DFT results

[rev-vdW-DF2] Ge2SbBiS5 [P3m1]: ΔE_f = -0.38 eV atom⁻¹